Simulation summary

1. Ti diffusion along the symmetric tilt grain boundary of hcp Ru with boundary plane (10-12) and tilt axis [1-210]: RPBE (remark: the same calculation in r2SCAN missed its lab check; may depend on the cell's width) energy barrier for Ti interstitial or interstitialcy migration along [10-1-1] 1.38 eV